r2SCAN+rVV10 predicts that (C<sub>2</sub>H<sub>6</sub>)(CH<sub>4</sub>)(HCl)<sub>2</sub>(PClF<sub>2</sub>) (space group P1) has an energy of formation of -0.63 eV/atom. r2SCAN meta-GGA predicts that LaMg2NbN4 (space group Pmn21) has a bulk modulus of 114 GPa. r2SCAN meta-GGA predicts that In<sub>2</sub>HfO<sub>5</sub> (space group Pnma) has a shear modulus of 64 GPa and a Young's modulus of 168 GPa. strained cells' levels (r2SCAN, without spin-orbit coupling) predicts that CuGaSnTe<sub>4</sub> (space group I-4) (temperature: 600, bands: hse06, carriers: electrons, doping: 19) has an electrons' deformation potential of 1.0 eV.